Task: estimate the LDA result for Ca2MgN2 [Cc].
Answer: Ca3N2–Mg3N2 mixing energy (R-3c endmembers as reference) 42.63 meV/atom